## atomic Br on Br-precovered Mo(110) (6.2 Br/nm²), slab cell with a surface area of 1.12 nm²
rev-vdW-DF2 results
d_min(Br–Mo), adsorbate Br to surface Mo: 2.60 Å